Calculated properties

Compound & Space group & Functional & Remark & Result \\
\hline
cubic Na$_{2}$RbP & Fm$\bar{3}$m, #225 & DFT-PBEsol & - & mean atomic volume 24.5 Å^3/atom \\
Ba2TaMnO6 & Fm-3m & DFT-PBEsol & not the ground state & magnetic moment 0.40 Bohr magnetons per atom \\